Simulation summary

Q: What does HSE06 give for Be(Mo) in rhombohedral MoS₂?
A: The nearest-neighbour distance dNN of Be (neighbour: S), charge 0 is 2.04 Å, the off-center displacement of Be (charge state 0) is 0.84 Å, the nearest-neighbour distance dNN of Be (neighbour: S), charge -1 is 2.03 Å, the off-center displacement of Be (charge state -1) is 0.82 Å, the nearest-neighbour distance dNN of Be (neighbour: S), charge -2 is 2.04 Å and the off-center displacement of Be (charge state -2) is 0.81 Å.